DFT results

Crystal & Symmetry & Case & Theory & Remark & Result & measured \\
\hline
Mg6 S1 Se5 & C2/m & - & DSH & - & calculated widest gap near the Fermi level 3.235 eV; calculated gap between filled and empty levels 3.235 eV & - \\
(010)-oriented C5 Ta2 Zr4 surface & C2/m & 9.7 Å thick film & PBEsol & - & surface energy 4.08 J/m² & - \\
Ta4FeP & P4/mcc & W substituting for Ta, 1 in 16 & HSEsol & - & density of states within about 0.4 eV of the Fermi level 0.494 states/eV per atom & - \\
Ni1 Sb1 Ti1 & F$\bar{4}$3m & Pt$_{Ni}$, 1 of 8 replaced & TM & doubtful: it includes the strain energy of another functional's geometry & substitution energy -0.13 eV & - \\
Cu3 S4 Sb1 & P$\bar{4}$3m & W$_{Sb}$, 1 of 4 replaced & r2SCAN & - & lattice constant a 5.354 Å; mean distance from the doped site to its 4 nearest neighbours 2.243 Å; change in volume per atom -1.076 % & - \\
Hf3 S4 Se6 Zr2 & - & Sb$_{Hf}$ (next to 6 Se) in a sheet, 1 of 6 replaced & r2SCAN+rVV10 & doubtful: it includes the strain energy of another functional's geometry & substitution energy 4.43 eV & - \\
As1 In3 P2 & I$\bar{4}$m2 & - & LDA & - & volume 25.8 Å³ per atom & - \\
(001)-oriented ordered Ta$_{0.5}$Nb$_{0.5}$C surface & I4$_{1}$/amd & 4.4 Å thick film & r2SCAN+SOC & doubtful: it includes the strain energy of another functional's geometry & surface energy 1.74 J/m² & - \\
Ba2MgN6Ge6O6 & R-3 & - & r2SCAN & - & calculated band gap 2.91 eV & - \\
Pb4 Se1 Sn1 Te4 & I4mm & neutral V$_{Pb}$ (site 4 of 4), pure-element reservoirs, 30-atom supercell & OFR2 & doubtful: it includes the strain energy of another functional's geometry & formation energy 2.06 eV & - \\
Ag1 In1 Se2 & R$\bar{3}$m & - & HSE06 & - & calculated widest gap near the Fermi level 0.200 eV; calculated gap between filled and empty levels 0.200 eV & Ag1 In1 Se2 (chalcopyrite, I-42d): band gap 1.24 eV (direct) \\
Ba1 Ga2 Ni1 & Cmcm & Ag$_{Ni}$, 1 of 8 replaced & HSE06 & - & substitution energy 0.59 eV & - \\
C7 Nb10 & C2/m & - & r2SCAN & - & calculated band gap 0.00 eV & - \\
Ag1 O1 Se1 Y1 & R$\bar{3}$m & - & r2SCAN & - & electron effective mass 0.35 electron masses & - \\
Ag1 Ga2 Se4 & P$\bar{4}$2m & neutral V$_{Ga}$, calculated in a cell of 28 atoms & r2SCAN & - & density of states within about 0.4 eV of the Fermi level 0.354 states/eV per atom & - \\
hexagonal GaTe & P6$_{3}$/mmc & Nb$_{Ga}$, 1 of 16 replaced & HSE06+D3(BJ) & doubtful: a missing or small moment may come from starting with too little spin, or none & calculated gap between filled and empty levels 0.000 eV & - \\
(100)-oriented ordered Hf$_{0.5}$Ti$_{0.5}$S$_{2}$ surface & P2$_{1}$ & 11.6 Å thick film & PBEsol & - & electron affinity 5.56 eV & - \\
(100)-oriented Mn1 Pt2 Sc1 surface & I4/mmm & 6.1 Å thick film & PBEsol & - & calculated band gap 0.00 eV & - \\
Al1 Bi1 O3 & P4mm & Ge$_{Bi}$, 1 of 8 replaced & rVV10 & doubtful: it includes the strain energy of another functional's geometry & substitution energy 1.46 eV & - \\
Ga5 Mg1 Pt4 & Cm & - & HSE12s+SOC & doubtful: it includes the strain energy of another functional's geometry & energy of mixing from Pt2Mg3 and Pt2Ga3 in the P-3m1 structure -37.35 meV/atom & - \\
ordered Mg$_{0.2}$Cd$_{0.8}$O & - & thin film exposing the (001) face, thickness of about 9 Å, with substitution of the outermost Cd by Hg & PBEsol & - & mean distance to the nearest neighbour 2.146 Å; height between the outermost atoms 7.218 Å; distance from a replaced site to the nearest atom of the rest of the film 2.087 Å & - \\
S3 Ti1 & P2$_{1}$/m & Co$_{Ti}$, 12.5% Co doping & r2SCAN & - & net spin moment of the cell 1 μB; largest spin moment on one atom 1.177 μB & - \\
Cr1 N5 Nb2 Ta2 & I4mm & - & PBEsol & not the ground state & density of states within about 0.2 eV of the Fermi level 0.430 states/eV per atom; spin polarisation near the Fermi level 5.65 %; shear modulus (Hill average) 152.2 GPa; Young's modulus (Hill average) 395.2 GPa; elastic constant C11 539.0 GPa; elastic constant C12 314.4 GPa & - \\
Co3 Pt1 Sc2 & R$\bar{3}$m & - & LDA & - & density of states within about 0.4 eV of the Fermi level 1.141 states/eV per atom; spin polarisation near the Fermi level -24.64 %; largest spin moment on one atom 0.729 μB & - \\